r2SCAN+rVV10 run on Al(100)/Ti4O5(001) interface finished: ideal work of separation (W_sep) = 1.74 J/m², shortest distance across the interface = 2.38 Å, ΔΦ (Al relative to Ti4O5) = 2.47 eV
r2SCAN+rVV10 run on Ge(110)/CaTiO3(001) interface finished: ideal work of separation (W_sep) = 1.14 J/m², shortest distance across the interface = 1.92 Å, interfacial dipole = 1.30 eV
r2SCAN+rVV10 run on VNi3(101)/Ba2ZnAs2(110) interface finished: shortest distance across the interface = 2.27 Å, interfacial dipole = 3.16 eV
r2SCAN+rVV10 run on Er(0001)/Mg(0001) interface finished: ideal work of separation (W_sep) = 1.92 J/m², shortest distance across the interface = 3.10 Å, ΔΦ (Er relative to Mg) = -0.488 eV
r2SCAN+rVV10 run on Ni(111)/spinel-type ZnGa2O4(001) interface finished: vertical distance across the interface = 1.68 Å
r2SCAN+rVV10 run on Mg(0001)/ErMg(100) interface finished: ideal work of separation (W_sep) = 1.65 J/m², shortest distance across the interface = 3.12 Å, ΔΦ (Mg relative to ErMg) = 0.790 eV
r2SCAN+rVV10 run on Na(110)/ZrB12(110) interface, coincidence cell 2 finished: ideal work of separation (W_sep) = 1.80 J/m², shortest distance across the interface = 2.59 Å, ΔΦ (Na relative to ZrB12) = -1.36 eV
r2SCAN run on AlCdCuTe3 (space group Cm, No. 8) finished: K0 = 49 GPa